First-principles data

gaseous AlBr2(CO), name: dibromo(carbonyl)aluminium
functional: ωB97M-V//ωB97X-D3(BJ)
remark: not checked against measurements
AEA (anion consists of loosely bound fragments): 2.35 eV